Calculated properties

1. an isolated pair of neutral He and S atoms, lowest electronic state found: scalar-relativistic r²SCAN energy of the next electron configuration found above the lowest at 1.5 Å separation 0.82 eV, energy of the next electron configuration found above the lowest at 1.6 Å separation 0.16 eV, energy of the next electron configuration found above the lowest at 1.8 Å separation 0.77 eV, energy of the next electron configuration found above the lowest at 2 Å separation 0.70 eV, energy of the next electron configuration found above the lowest at 2.2 Å separation 0.39 eV, energy of the next electron configuration found above the lowest at 2.4 Å separation 0.22 eV
2. bare Cu(111), reaction MoO2Cl2 → MoO2Cl* + Cl*, 0.88 nm² cell, gas at 10 Pa: transition-state theory on optB88-vdW//r²SCAN+rVV10 (remark: r2SCAN+rVV10 missed its lab check on sticking probabilities) Arrhenius E_a of the reaction from the adsorbed state at 250 °C 0.13 eV, log10 of the surface reaction rate constant relative to the adsorbed state, k in s⁻¹, T = 250 °C 10.9, log10 of the reverse rate constant in s⁻¹ at 250 °C 7.9, log10 of the forward turnover frequency in s⁻¹ at 250 °C, neglecting the reverse reaction 4.2